Simulation summary

When MnZnO2 (space group P-6m2) is calculated with vdW-DF-cx (remark: not the ground state), the volume is 12.0 Å³/atom.
We ran DFT-PBE on rhombohedral Sc4In3N7 (space group R-3m, rhombohedral) ((0001) in-plane biaxial strain of -2%) and found that its volume is 11.7 Å³/atom.
We ran DFT (LDA) on orthorhombic Ag5In3Sb4 (space group Pmm2, orthorhombic) and found that its volume is 22.3 Å³/atom.
We ran DFT-PBEsol on cubic LiRhPtBi (space group F-43m, cubic) and found that its volume is 16.3 Å³/atom.